{"compound": "F₂NpO₂", "space_group": "No. 166", "system": "ultrathin sheet, 3-layer", "method": "rVV10", "remark": "doubtful: the gap is so narrow that the bands may be inverted", "mh* (harmonic average over directions) [m_0]": 7.759}
{"compound": "AlB₂Mn₂ MAB phase", "space_group": "No. 65", "system": "substitutional gallium impurity at the boron site, sublattice concentration 1/10", "method": "SCAN+rVV10", "DOS near EF (about ±0.4 eV) [states/eV per atom]": 0.445, "spin polarisation near the Fermi level [%]": -49.51, "total magnetization of the cell [μ_B]": 26.4, "largest on-site spin moment [μ_B]": 2.994}
{"compound": "Ca₂Hg₂S₇Zn₃", "space_group": "No. 8", "method": "MACE-MPA-0 (machine-learned potential)", "formation energy from the elements [eV per atom]": -0.89}
{"compound": "Rh₃TiZr₂ (001) surface", "space_group": "No. 71", "system": "slab thickness = 21.9 Å", "method": "hybrid DFT (HSE06)", "remark": "doubtful: it includes the strain energy of another functional's geometry", "surface formation energy [J/m^2]": 1.63}
{"compound": "Ga₇NiSb₈", "space_group": "No. 115", "system": "dopants far apart", "method": "r²SCAN+rVV10", "calculated largest energy gap near the Fermi level [eV]": 0.215, "calculated highest occupied to lowest unoccupied eigenvalue gap [eV]": 0.000}
{"compound": "CrGaTaV₅", "space_group": "No. 25", "method": "MACE-MPA-0 (machine-learned potential)", "K0 [GPa]": 136}
{"compound": "OSY", "space_group": "No. 64", "method": "DFT (LDA)", "calculated largest energy gap near the Fermi level [eV]": 1.069, "calculated highest occupied to lowest unoccupied eigenvalue gap [eV]": 1.069}
{"compound": "InPt₃Rh", "system": "(001)-oriented film, ~8 Å thick ({110} of the parent tetragonal lattice)", "method": "HISS+SOC", "calculated energy band gap [eV]": 0.00}
{"compound": "CrGaSe₃", "space_group": "No. 9", "system": "substitutional lead impurity at the chromium site, sublattice concentration 1/6", "method": "DFT (LDA)", "total magnetization of the cell [μ_B]": 14, "largest on-site spin moment [μ_B]": 3.325}
{"compound": "Mg₃Se₄Zn", "space_group": "No. 215", "method": "DD-r²SCANH", "calculated largest energy gap near the Fermi level [eV]": 4.007, "calculated highest occupied to lowest unoccupied eigenvalue gap [eV]": 4.007}
{"compound": "InN₂SbTi₄", "space_group": "No. 187", "method": "MACE-MPA-0 (machine-learned potential)", "formation energy from the elements [eV per atom]": -1.11}
{"compound": "Ge3P4", "space_group": "P-43m", "system": "B substituting for Ge, 1 in 24", "method": "PET-MAD-S 1.6 (machine-learned potential)", "substitution energy [eV]": 0.34}
{"compound": "Co₃V", "system": "(0001)-oriented film, ≈14 Å thick, Co → Fe substitution at the outermost Co sites", "method": "optB88-vdW", "remark": "doubtful", "magnetic moment per atom [μB per atom]": 0.42}
{"compound": "Pt₂STe₃", "space_group": "No. 12", "system": "ultrathin sheet, number of layers: 1", "method": "HSE06+D3(BJ)", "remark": "doubtful: it includes the strain energy of another functional's geometry", "formation energy from the elements [eV per atom]": -0.21}
{"compound": "MgPd₆Ta", "space_group": "No. 123", "system": "neutral vacant palladium site (next to 4 Mg and 8 Pd), 32-atom simulation cell", "method": "DFT-PBEsol", "DOS near EF (about ±0.4 eV) [states/eV per atom]": 0.500}
{"compound": "GaLaNPd", "space_group": "No. 129", "system": "neutral gallium antisite on the palladium site, 32-atom cell, μi = μi(pure element)", "method": "PET-OMAD-S (machine-learned potential)", "formation energy [eV]": 0.51}